First-principles data

chromium molybdenum sulfide Cr₂MoS₆ (No. 12), sheet, 2L by PBE+D3(BJ) => work function 5.64 eV
HfSnSi₂O₈ (No. 119) by GGA-PBE => lattice constant a 6.608 Å, lattice constant c 6.055 Å, density 6.046 g/cm³, mean distance to the nearest neighbour 1.724 Å, mean distance from Sn to its 8 nearest neighbours 2.214 Å
intermetallic Ga₃Sn (No. 8), Cd_Ga center (site 1 of 3), 1/24 substitution by r²SCAN (remark: doubtful: it includes the strain energy of another functional's geometry) => substitution energy 0.17 eV
ordered In₀.₅Ga₀.₅Se (No. 160), sheet, 2L by TPSS (remark: doubtful) => ionization potential 5.80 eV
beta-Ge₃N₄ (No. 176), V_N× center (site 2 of 2), 28 atoms per supercell by GGA-PBE => mean outward shift of the defect site's first shell of neighbours -0.087 Å, largest shift of a host atom 0.102 Å
calcium cadmium fluoride CaCdF₄ (No. 59), (100)-oriented surface, 7.8 Å thick film by PBEsol+D3 => surface energy 0.86 J/m²
NiClI (No. 160), sheet, number of layers: 1 by rev-vdW-DF2 => cleavage energy 0.29 J/m²
CoNiGeSi (P21) by GGA-PBE => energy of formation -0.32 eV per atom
ordered Ge₀.₇₅Si₀.₂₅ (No. 156), Cuᵢ× center, Ge-rich limit, 36-atom supercell by PET-OMat-S (machine-learned potential) => defect formation energy 1.35 eV
tantalum vanadium phosphide TaVP₂ (No. 44), (100)-oriented surface, 6.5 Å thick film by GGA-PBE => surface energy 2.59 J/m²
Si (No. 2), V_Si× center (site 1 of 4), 32-atom cell, chemical potentials of the pure elements by PET-MAD-S 1.6 (machine-learned potential) => defect formation energy 3.46 eV
Ga4Se3S (P3m1), neutral Ga-on-S antisite, under -2.4% of biaxial strain in the (0001) plane, 32-atom cell, from the pure elements by PBE+D3(BJ) => defect formation energy 3.29 eV
rutile TiO₂(001) surface (No. 136), 8.8 Å thick film by GGA-PBEsol => mean distance to the nearest neighbour 1.798 Å, distance between the film's outermost nuclei 7.568 Å, shortest distance between two atoms 1.768 Å
lead tin selenide Pb₂SnSe₃ (No. 164), Sn_Se× center (next to 3 Pb and 3 Sn), 24 atoms per supercell by GGA-PBE => mean outward shift of the defect site's first shell of neighbours -0.002 Å, largest shift of a host atom 0.130 Å
Sn3SeTe2 (P-3m1), (10-10) surface, 11.3 Å film by GGA-PBEsol => electron affinity 4.30 eV
Si₅CGe₄ (No. 119) by PET-OMAD-S (machine-learned potential) => shear modulus (Hill average) 52.96 GPa, Young's modulus (Hill average) 133.3 GPa, elastic constant C11 169.0 GPa, elastic constant C12 43.21 GPa, elastic constant C13 63.86 GPa, elastic constant C33 147.7 GPa